DFT results

Q: What does r²SCAN give for interstitial carbon at the coincidence-lattice interface between Si-terminated CoSi2(111) and Si-terminated 3C-SiC(111) (most stable site, one solute atom per 1.10 nm², matched at 9:13 surface cells, rotated by 13.9°, SiC strained by 1.5% and 1.5%) (remark: an idealized interface, with no sites tried inside the SiC)?
A: The solute-to-nearest-Si distance for the C solute is 1.82 angstrom, the solute-to-nearest-Co distance for the C solute is 2.02 angstrom, the QTAIM charge of the C solute is -2.37 e and the V_Vor(C solute) is 9.2 Å³.

Task: estimate the r²SCAN result for C_Si at the (103)[010] symmetric tilt grain boundary in C11b WSi2 (most stable site, one solute atom per 1.00 nm²).
Answer: solute-to-nearest-Si distance for the C solute 1.81 angstrom, solute-to-nearest-W distance for the C solute 2.33 angstrom, QTAIM charge of the C solute -2.48 e and V_Vor(C solute) 11.1 Å³

Task: estimate the r²SCAN result for C-for-Si substitution at the CSL interface of tetragonal WSi2(110) and TiN(111) (Ti-terminated) (most stable site, one solute atom per 0.71 nm², matched at 4:9 surface cells, rotated by 0.2°, TiN strained by 1.2% and 0.4%) (remark: an idealized interface, with no sites tried inside the TiN).
Answer: solute-to-nearest-Si distance for the C solute 1.88 angstrom, solute-to-nearest-Ti distance for the C solute 2.18 angstrom, solute-to-nearest-W distance for the C solute 2.39 angstrom, QTAIM charge of the C solute -1.99 e and V_Vor(C solute) 12.4 Å³

Task: estimate the r²SCAN result for C-for-Si substitution at the CSL interface of tetragonal MoSi2(110) and TiN(111) (Ti-terminated) (most stable site, one solute atom per 0.71 nm², matched at 4:9 surface cells, rotated by 0.1°, TiN strained by 0.9% and 0.6%) (remark: an idealized interface, with no sites tried inside the TiN).
Answer: solute-to-nearest-Si distance for the C solute 1.89 angstrom, solute-to-nearest-Ti distance for the C solute 2.17 angstrom, solute-to-nearest-Mo distance for the C solute 2.38 angstrom, QTAIM charge of the C solute -1.97 e and V_Vor(C solute) 12.4 Å³

Q: What does r²SCAN give for interstitial C at the metastable form of the coincidence interface of C54 TiSi2(001) with N-terminated wurtzite AlN(000-1) (most stable site, one solute atom per 0.79 nm², matched at 4:9 surface cells, rotated by 0.1°, AlN strained by 2.5% and 1.9%, with a the shortest axis and c the longest) (remark: an idealized interface, with no sites tried inside the AlN; the clean interface may be only metastable)?
A: The solute-to-nearest-Si distance for the C solute is 1.85 angstrom, the solute-to-nearest-Ti distance for the C solute is 2.07 angstrom, the QTAIM charge of the C solute is -2.29 e and the V_Vor(C solute) is 10.9 Å³.

Q: What does r²SCAN give for C at the Ir(111)/3C-SiC(111) coincidence interface with Si-terminated SiC (most stable site, one solute atom per 0.77 nm², matched at 4:3 surface cells, rotated by 30°, SiC strained by 1.9% and 1.9%) (remark: an idealized interface, with no sites tried inside the SiC)?
A: The solute-to-nearest-Si distance for the C solute is 1.82 angstrom, the solute-to-nearest-Ir distance for the C solute is 1.91 angstrom, the QTAIM charge of the C solute is -1.07 e and the V_Vor(C solute) is 10.2 Å³.